DFT results

Task: estimate the r²SCAN+rVV10 result for a two-dimensional crystal of HgPH3 (#11) (2 layers).
Answer: height between the outermost atoms 11.29 Å

Q: What does MACE-MPA-0 (machine-learned potential) give for KFeAs (P4/nmm) (remark: without LO-TO splitting)?
A: The highest zone-center phonon frequency is 239 cm⁻¹.

Task: estimate the TASK result for the (110) surface of CdPo (F-43m) (9.5 Å film).
Answer: electron affinity 3.49 eV

Task: estimate the r²SCAN+rVV10 result for a (001) slab of AuNiY (#14) (3.4 Å film).
Answer: work function 3.53 eV